DFT results

Compound  System  Method  Remark  Result
amorphous HfO2 with 6.7 OH per nm²  surface O atom (bonded to H and Hf, and to Hf of the adsorbate; accepting an H bond from O; 1.7 Å below the adsorbate-free surface's top heavy atom) beside the adsorbed product of the step O-Hf(C5H5)(NMe2)2* + H2O → O-Hf(C5H5)(NMe2)(OH)* + HNMe2 (earlier: HfCp(NMe2)3 binds at O-H and loses NMe2 as HNMe2), coverage 0.84 per nm²  PBEsol ΔSCF on r2SCAN+rVV10 geometries  its lab check passed, but had no case like this; one small patch, and a learned potential made the glass; the product may have lower forms  O 1s BE (vs. E_vac of the adsorbate-free surface, one-point calibration to experiment) 535.84 eV; O 1s core-level shift with respect to the substrate line 1.33 eV
α-cristobalite SiO2(101) with 4.9 single silanols per nm²  O atom (in C3H9O4Si; bonded to C and Si; accepting an H bond from O) of the adsorbed product of the step O-SiHMe(OEt)* + O3 → O-SiH(OEt)(OOOMe)* (earlier: SiHMe(OEt)2 binds at O-H and loses OEt as EtOH), coverage 0.61 per nm²  HSE06 ΔSCF on r2SCAN+rVV10 geometries  its lab check passed, but had no case like this; the product may have lower forms  O 1s BE (vs. E_vac of the adsorbate-free surface, one-point calibration to experiment) 538.14 eV; O 1s core-level shift with respect to the substrate line 0.19 eV
hydroxylated (001) surface of monoclinic ZrO2 with 7.5 bridging OH groups per nm²  surface O atom (bonded to H and 2 Zr, and to Al of the adsorbate; level with the adsorbate-free surface's top heavy atom) beside the adsorbed product of the step O-H* + AlMe2(OiPr) → O-AlMe(OiPr)* + CH4, coverage 0.93 per nm²  PBEsol ΔSCF on r2SCAN+rVV10 geometries  its lab check passed, but had no case like this; the product may have lower forms  O 1s BE (vs. E_vac of the adsorbate-free surface, one-point calibration to experiment) 536.90 eV; O 1s core-level shift with respect to the substrate line 1.77 eV
a-Al2O3 (7.2 OH/nm²)  surface O atom (bonded to H and Al, and to Hf of the adsorbate; donating an H bond to N; 0.5 Å below the adsorbate-free surface's top heavy atom) beside intact adsorbed Hf(NEt2)4, coverage 0.45 per nm²  HSE06 ΔSCF on r2SCAN+rVV10 geometries  its lab check passed, but had no case like this; one small patch, and a learned potential made the glass; the surface is metastable, as it has a lower form; at best metastable, as a reacted form is lower  O 1s BE (vs. E_vac of the adsorbate-free surface, one-point calibration to experiment) 535.86 eV; O 1s core-level shift with respect to the substrate line -0.13 eV
hydroxylated hexagonal La2O3(0001) with a surface OH concentration of 10.0 × 10¹⁴ cm⁻²  surface O atom (bonded to 2 H and La; donating 2 H bonds to O; 0.5 Å above the adsorbate-free surface's top heavy atom) beside reacted acetylacetone (enol) (split into C5H7O2 (on La) and H (on O)), coverage 0.83 per nm²  HSE06 ΔSCF on r2SCAN+rVV10 geometries  its lab check passed, but had no case like this; one of several forms of this termination; the surface is metastable, as it has a lower form; other products may be lower; a little less sure, as it converged slowly  O 1s BE (vs. E_vac of the adsorbate-free surface, one-point calibration to experiment) 536.42 eV